Simulation summary

Task: estimate the PBEsol on r²SCAN geometries result for osmium diffusion by exchange with a vacancy in Ni-Al compound Ni$_{2}$Al$_{3}$ (P-3m1, no. 164) (Ni-site substitutional–vacancy pair, vacancy also on the Ni site) (remark: the same calculation in r2SCAN missed its lab check).
Answer: activation energy of diffusion at a fixed vacancy concentration 2.81 eV

Q: What does PBEsol give for intergranular diffusion of Cl in fcc Cu along the (321)[-111] symmetric tilt CSL boundary (Σ7) (remark: the same calculation in r2SCAN missed its lab check)?
A: The migration barrier of the pair of substitutional Cl and a vacancy on Cu sites (along [-111]) is 1.02 eV and the migration barrier of the pair of substitutional Cl and a vacancy on Cu sites (along [1-45]) is 1.02 eV.

Task: estimate the binary-encounter-Bethe (BEB) theory on Hartree-Fock orbitals with an ωB97M-V threshold result for gaseous Si(OH)2(OMe) (name: dihydroxo(methoxo)silicon) (remark: this method missed its lab check).
Answer: peak total electron-impact ionization cross section 10.2 Å²

Task: estimate the r²SCAN+rVV10 result for ZrO$_{2}$ in the monoclinic P21/c phase, V substituting on 3.12% of cation sites and N on 1.56% of anion sites (stress-free, Zr$_{31}$VO$_{63}$N SQS supercell, one configuration).
Answer: mean Born effective charge of V 4.59 e, mean Born effective charge of Zr 5.33 e, mean Born effective charge of O -2.66 e and mean Born effective charge of N -2.17 e

Q: What does HSE06 on r²SCAN geometries give for an O atom (bonded to 1 In and 2 Ga; 3.76 Å from the defect) at interstitial H (charge +1; as a hydroxyl; nearest metals Ga at 2.5 Å, In at 2.7 Å, In at 3.0 Å, Zn at 3.0 Å and Ga at 3.1 Å) in amorphous 1:2:1 indium-gallium-zinc oxide (remark: such values missed their lab check; a learned potential made the glass)?
A: The quadrupole coupling C_Q of ¹⁷O is 5.49 MHz.

Q: What does rev-vdW-DF2 give for Rh(Me-amd)(CO) adsorbed on Si-terminated MnP-type RhSi(011) (axes b < a < c) precovered with 15.2 Si per nm² (1.58 nm² cell, Me-amd: N,N'-dimethylacetamidinate) (remark: the surface itself rearranges; an adsorbed state may be short-lived)?
A: The net Bader charge on the adsorbate is -1.19 e, the work function change on adsorption is -0.73 eV and the highest harmonic wavenumber of the adsorbate is 3069 cm-1.

Task: estimate the RPBE//rev-vdW-DF2 result for HI* → H* + I* on CH$_{2}$CHCH$_{2}$-precovered Mo(110) (2.7 CH$_{2}$CHCH$_{2}$/nm²) (slab cell with a surface area of 1.12 nm²) (remark: the clean surface was searched harder than the layer; the clean surface's value is doubtful).
Answer: energy of the transition state less that on the clean surface, both relative to the gas 0.53 eV

Q: What does r²SCAN give for Zr on Si's site at the 90° Shockley partial in Si (Fd-3m) (Burgers vector 1/6⟨112⟩, line along ⟨110⟩, glide plane (111), core structure: glide set, with the single-period reconstruction, one defect per 15.4 Å of line) (remark: this method missed its lab check)?
A: The binding energy to the dislocation (positive if they attract, charge 0) is 1.99 eV.

Task: estimate the HSE06 (relaxed in HSE06) result for one H sitting in an O vacancy of amorphous In-Ge oxide having In:Ge = 5:1 (avg. over sites) (remark: a learned potential made the glass; not checked against measurements).
Answer: reaction energy per H of filling the vacancy from H2 gas (negative if favourable) (charge 0 when empty and +1 when filled, Fermi level at the conduction band minimum) -0.43 eV and reaction energy per H of filling the vacancy from H2 gas (negative if favourable) (charge +2 when empty and +1 when filled, Fermi level at the conduction band minimum) -0.15 eV

Q: What does optB88-vdW on rev-vdW-DF2 geometries give for an ordered monolayer of the thiol C11H24S (R-SH → RS* + ½ H2, R = undecyl) on bare Ir(111) surface (surface density 3.93 molecules per nm², 1 in each cell) (remark: not checked against measurements; a thicker slab probably binds a little more strongly)?
A: The reaction energy per molecule (from the uncoated surface and the gas, negative if favourable) is -2.96 eV.

Task: estimate the G0W0@ωB97X-D3(BJ)//ωB97X-D3(BJ) result for gaseous AlF2Cl (name: chlorodifluoroaluminium) (remark: not checked against measurements).
Answer: binding energy of occupied level 8 (counted from the highest, with levels of like energy grouped) 25.9 eV and binding energy of occupied level 9 (counted from the highest, with levels of like energy grouped) 37.0 eV

Task: estimate the r²SCAN result for the Hf$_\text{In}$–F$_\text{i}$ pair in bixbyite In$_{2}$O$_{3}$ (charge 0, on the In site with 6 O at 2.13 to 2.23 Å, atom: O with 1 Hf at 2.06 Å, 3 In at 2.08 to 2.62 Å and 1 F at 2.38 Å, 2.1 Å from the defect).
Answer: Bader charge of O (ground state) -1.29 e and change in the Bader charge of O (from the perfect crystal) 0.00 e

Q: What does r²SCAN give for an O atom (bonded to 4 In; 2.50 Å from the defect) at interstitial H (charge -1; as H on metal; nearest metals Zn at 1.7 Å, Zn at 2.0 Å, In at 2.0 Å, In at 2.8 Å and Zn at 3.3 Å) in amorphous In-Zn oxide (In:Zn = 1:2) (remark: such values missed their lab check; a learned potential made the glass; it may ionize in a larger cell; usually not the lowest form at this charge)?
A: The quadrupole coupling C_Q of ¹⁷O is -1.39 MHz and the field-gradient asymmetry η is 0.67.

Task: estimate the r²SCAN+rVV10 result for the etch step (*O)SiF3 + CH3F(g) → *OCH3 + SiF4(g) (CH3F breaking the last Si-O back bond; once the site has reacted with 1 HF) on hydroxylated α-quartz SiO$_{2}$(0001) (9.7 geminal silanols/nm²) (A$_{cell}$ = 1.44 nm²) (remark: other bonds change too).
Answer: length of the new O-C bond in the product 1.44 Å

Task: estimate the optB88-vdW//rev-vdW-DF2 result for loss of one H atom from adsorbed AlH$_{2}$I to the surface, forming AlHI* and H*, on Al-terminated NiAl(100) (remark: this method puts whole depositions too far uphill).
Answer: reaction energy (each species adsorbed separately) -0.13 eV

Task: estimate the optB88-vdW//rev-vdW-DF2 result for the reaction SiHN(C(CH3)(NCH3))(CH3)* → Me-amd* + SiH* on Ni/Si-terminated NiSi(010) (axes b < a < c) (Me-amd: N,N'-dimethylacetamidinate) (remark: not checked against measurements).
Answer: reaction energy (each species adsorbed separately) -0.55 eV